Simulation summary

compound & system & method & remark & initial-state ΔBE(Zn 1s) vs. the Zn mean in the defect-free film [eV] & change in the atom's initial-state Zn 1s binding energy on introducing the defect [eV] \\
\hline
a-In–Ga–Zn–O with cation ratio In:Ga:Zn = 4:1:1 & Zn atom (bonded to 5 O; 3.50 Å from the defect) at an O vacancy holding one H (charge -1; as H on metal; the missing O was bonded to 3 In; nearest metals In at 1.4 Å, In at 2.2 Å, In at 2.6 Å, In at 3.6 Å and Ga at 3.8 Å) & r2SCAN meta-GGA & not checked against measurements; a learned potential made the glass; metals trap two of the electrons, and in HSE06 such forms are almost never as stable as charge +1; includes a lasting rearrangement of the glass; without the cell's charged background, about 0.2 eV higher per unit of positive charge; with the core hole its sign may differ & -0.42 & -0.30 \\